## Ti$_3$Ta$_2$MoB$_4$ (Amm2, No. 38), (122) surface
DFT-r2SCAN results
E$_{surf}$: 2.96 J m⁻²

## Sr$_3$Zr$_2$O$_7$ (Fmm2, No. 42), (111) surface
DFT-r2SCAN results
E$_{surf}$: 1.06 J m⁻²